formula & space group & functional & remark & largest local moment [μB] & Js [T] & energy change from FM to the most stable non-FM ordering [meV per magnetic atom] \\
\hline
Rb5Gd2Sc3O10 & P2/c & r²SCAN+rVV10 & the magnetic order is undecided & 6.85 & 0.00 & -1 \\